Formula, Symmetry, System, Method, Remark, Result
zinc-blende AsB, -, "interstitial indium (In_i) diffusion, q=+1", HSE06, In r2SCAN another form that isn't compact lies up to 0.4 eV below the one that the barrier counts from; this method missed its lab check, E_m (at least along [1 0 0]) 2.50 eV
θ-Al2O3, No. 12, "V_Al-mediated Sc_Al diffusion, q=-3", r²SCAN, -, migration barrier along [0 1 0] 2.57 eV; max. E_TS over solute jumps 1.82 eV; E_m in the (1 0 0) plane (upper bound) 2.76 eV; activation barrier for 3D migration (upper bound) 3.22 eV
HfZrO4, -, "Zn migration by the interstitial mechanism, ordered ferroelectric, charge 0", RPA+ on HSE06's orbitals, this method missed its lab check, migration barrier along [1 0 0] 1.67 eV
polar orthorhombic HfO2, -, "interstitial arsenic (As_i) diffusion, q=-1", r²SCAN, this method missed its lab check, migration barrier along [1 0 0] 0.56 eV
SiC, -, "Ga migration by the interstitial mechanism, 4H, charge +3", CCSD(T) embedded in RPA+, this method missed its lab check, energy barrier for diffusion within the (0 0 1) plane 1.65 eV
GeHf3O8, No. 121, "hafnium vacancy hopping, ion charge: 4, path: the easiest", r2SCAN on a learned potential's paths, -, barrier height for migration 2.87 eV
monoclinic O2Zr, -, "interstitial gallium (Ga_i) diffusion, q=+1", CCSD(T) embedded in RPA+, this method missed its lab check, migration barrier along [1 0 1] 2.76 eV
zinc-blende GaN, F-43m, "Ga migration by the vacancy mechanism, charge: 3, path: the easiest", r2SCAN on a learned potential's paths, -, barrier height for migration 2.06 eV
InP, -, "As migration by the interstitial mechanism, zinc-blende, charge +1", CCSD(T) embedded in RPA+, "The lowest form's or the saddle's largest moves, in the smaller cell and then in HSE06, add up to over 0.8 Å, so HSE06's value is less sure; The region's orbitals weren't clearly set apart from the rest in both structures, so the two regions may not be alike", migration energy for three-dimensional diffusion 0.61 eV
GaAs, F-43m, "P migration by the vacancy mechanism, zinc-blende, on As's site, paired with a vacancy of As, charge +1", HSE06, -, migration barrier in all three dimensions 2.56 eV; max. E_TS over solute jumps 2.56 eV
zinc-blende CdTe, -, "interstitial sulfur (S_i) diffusion, q=0", HSE06, "The final single points moved r2SCAN's barrier by +0.14 eV, so it depends on the k-points, or on which electronic state a run finds; this method missed its lab check", migration energy for three-dimensional diffusion 0.41 eV
zinc-blende TeZn, No. 216, "interstitial chromium (Cr_i) diffusion, q=+1, unpaired electrons: 5", r²SCAN, -, migration barrier in all three dimensions 0.31 eV